Calculated properties

BaPtBr5 (space group C2/c) / r2SCAN+rVV10 / interband ε2 (3 eV) 4.4 / interband ε2 (5 eV) 3.8
ZrCuAu (space group P6̄m2) / DFT-r2SCAN / interband ε2 (0.5 eV) 50 / interband ε2 (0.75 eV) 44 / interband ε2 (1 eV) 36 / interband ε2 (1.25 eV) 46 / interband ε2 (1.5 eV) 33 / interband ε2 (2 eV) 22
Ba₂ZnSn (space group P2₁/m) / DFT-r2SCAN / interband ε2 (0.5 eV) 17 / interband ε2 (0.75 eV) 14 / interband ε2 (1 eV) 19 / interband ε2 (1.25 eV) 21 / interband ε2 (1.5 eV) 18 / interband ε2 (2 eV) 13
TiNbAl (space group Pnma) / DFT-r2SCAN / interband ε2 (3 eV) 20 / interband ε2 (5 eV) 7.3
Sr₂NiIr₂ (space group Immm) / DFT-r2SCAN / interband ε2 (0.5 eV) 12 / interband ε2 (0.75 eV) 14 / interband ε2 (1 eV) 16 / interband ε2 (1.25 eV) 15 / interband ε2 (1.5 eV) 15 / interband ε2 (2 eV) 11
LaHf₂CuP₄ (space group Cmcm) / DFT-r2SCAN / interband ε2 (0.5 eV) 18 / interband ε2 (0.75 eV) 16 / interband ε2 (1 eV) 9.0 / interband ε2 (1.25 eV) 9.2 / interband ε2 (1.5 eV) 8.5 / interband ε2 (2 eV) 21
Ta₂Pd₅Pt₅ (space group C2/m) / DFT-r2SCAN / interband ε2 (3 eV) 24 / interband ε2 (5 eV) 7.6
Pd₂TeO₆ (space group P4₂/mnm) / DFT-r2SCAN / interband ε2 (0.5 eV) 62 / interband ε2 (0.75 eV) 32 / interband ε2 (1 eV) 27 / interband ε2 (1.25 eV) 19 / interband ε2 (1.5 eV) 12 / interband ε2 (2 eV) 4.1